According to PBEsol (partly with r2SCAN force constants) + T-matrix, Hf-site Ni (NiHf) in m-HfO2 (charge -2, 2 unpaired electrons) (remark: not checked against measurements; the defect's scattering is probably a little low; a charged defect's resonance can depend on the cell's size; leaves out scattering by the defect's spin or reorientation; the host's anharmonic force constants fit less well than usual) has a lowest resonance frequency in phonon scattering from the phase shifts, including broad resonances of 3.0 THz.